At the HSE06 level, ZnCdMg2S4 (P3m1) shows a computed smallest direct gap of 3.035 eV and a hole mass (harmonic mean over directions) of 0.684 m_e. At the HSE06 level, Cd2Pb2S3Te (P4mm) shows a computed smallest direct gap of 1.165 eV.